## Pd<sub>3</sub>Hf [Pm-3m]
DFT (PBEsol) results
bulk modulus: 207 GPa

## Rh<sub>3</sub>CoGa<sub>2</sub> [P2/m]
DFT (PBEsol) results
remark: doubtful: it relaxed to a cell whose proportions differ from the given one's by over 8%
bulk modulus: 222 GPa

## Sc<sub>2</sub>Se<sub>2</sub>Te [Immm]
HSE06 hybrid DFT results
bulk modulus: 46 GPa

## FrAgCu2TeSe [Cm], 1 + 1 superlattice
DFT (PBEsol) results
bulk modulus: 16 GPa

## Hf<sub>3</sub>AuCu<sub>2</sub> [P4/mmm]
DFT (PBEsol) results
bulk modulus: 148 GPa

## Zr2SiSb3 [P-4m2]
DFT (PBEsol) results
bulk modulus: 105 GPa

## Ga<sub>2</sub>AlNP<sub>2</sub> [I-4m2]
PET-OMAD-S+D3(BJ) (machine-learned potential) results
bulk modulus: 109 GPa

## BaLaTe2 [R-3m]
vdW-DF-cx results
bulk modulus: 48 GPa